In5AlN4As2 (P3m1) / PBEsol / density of states N(E) averaged over approximately EF ± 0.4 eV 0.179 states/eV per atom
Ca3Ni2O6 (R-3c) / MACE-MPA-0 (machine-learned potential) (remark: without LO-TO splitting) / maximum zone-center phonon frequency (no LO-TO splitting) 572 cm⁻¹